Calculated properties

[r2SCAN meta-GGA] H interstitial near the amorphous ZrO2/amorphous Al2O3 interface, 2.2 Å into the amorphous Al2O3 from interface 1, bonded to 1 O at charge +1, bonded to 1 Al at charge -1 (remark: one site in one model; shallow levels aren't counted): stable defect charge at E_F − E_V = 0, with E_V that of a-ZrO2 = 1 e, charge state of lowest formation energy at the conduction band minimum of amorphous ZrO2 = -1 e